Within MACE-MPA-0 (machine-learned potential), trigonal Cu4ScGa3O8 (#164) is found to have a C44 of 22.46 GPa.